Computed values

PET-OMat-S (machine-learned potential) predicts that tetragonal WPdNi6 (#123) has a K0 of 204 GPa.
r²SCAN+D3(BJ) predicts that Pt2S3Te (P-1) has a calculated bandgap of 0.19 eV.
SOGGA gives TlSe-type InGaTe2 (ε_biax = -3% in the (100) plane) an energy relative to the unstrained structure of 12.52 meV per atom and a direction-averaged in-plane stress σip (positive for tension) of -2.458 GPa.
GGA-PBEsol predicts that Fe2WCSn (P4/mmm) has a lowest zone-center optical phonon frequency (negative if imaginary) of 66.23 cm^-1.
MS-B86bl gives tetragonal ScNb4Fe5 (#123) an average volume per atom of 14.4 Å³ per atom.
HSE predicts that tetragonal Ag4Cd4Bi (#139) has a formation enthalpy of -0.02 eV atom⁻¹.
GGA-PBEsol gives orthorhombic ZrS2 (#29) a lowest zone-center optical phonon frequency (negative if imaginary) of 86.03 cm^-1.
mTASK predicts that cubic Ne (#225) (under 4 GPa) has an average electron effective mass of 0.73 m0. When Ne (solid, Fm-3m) at ambient pressure is measured, the electron mass is 0.5 m_e (from Wannier series of Xe impurity, impurity exciton spectra).
PET-OMAD-S (machine-learned potential) gives In4AlPSb4 (Imm2) a K0 of 46 GPa.
GGA-PBEsol predicts that trigonal SnGe2SeTe2 (#164) has an average volume per atom of 25.9 Å³ per atom.
HSE predicts that Fe3Pt12Al (P4/mmm) (+2.25% biaxial strain in the (001) plane, other dimensions held) has a DOS near EF (about ±0.4 eV) of 0.420 states/eV per atom, a spin polarization ratio near the Fermi energy of -9.27 % and a maximum site-projected spin moment of 3.940 Bohr magnetons.
PET-OMAD-S (machine-learned potential) predicts that monoclinic Pb2ZnHgTe4 (#10) (under 1.5 GPa) has an average volume per atom of 28.0 Å³ per atom.
TASK gives trigonal GeBi2Sb2Te7 (#164) a harmonic average of the effective mass of holes over crystal directions of 0.112 m0.
GGA-PBEsol predicts that monoclinic CsPF4 (#5) has an average electron effective mass of 1.40 m0.
HSE predicts that ScHf2As (Cmcm) has a calculated bandgap of 0.00 eV.
HSE gives monoclinic AcLaTl2Te3Se (#6) a calculated bandgap of 1.80 eV.